According to PET-OMat corrected by r²SCAN, by classical dynamics, Fe3Ir5 (Cmmm) (temperature: 1600) has an average linear CTE (300–1600 K, MD with a DFT-corrected MLIP) of 9.6 10⁻⁶/K.